At the B3LYP-D4/C-PCM with 12 explicit outer waters level, aqueous [Rh(OH)(H2O)5]²⁺ (octahedral, singlet) shows a mean bond length from Rh to hydroxide of 2.007 Å, a mean bond length from Rh to water of 2.064 Å, a mean number of hydrogen bonds donated to the outer waters of 10.7 and a mean number of hydrogen bonds accepted from the outer waters of 4.